{"compound": "CsNiI3", "space_group": "P63/mmc, No. 194", "method": "DFT (PBEsol)", "remark": "not the ground state", "magnetic moment [μB per atom]": 0.40}
{"compound": "CoAl (cobalt aluminide)", "space_group": "P213, No. 198", "system": "(001) surface, film thickness 6.8 Å", "method": "DFT (PBEsol)", "E_surf [J/m2]": 2.35}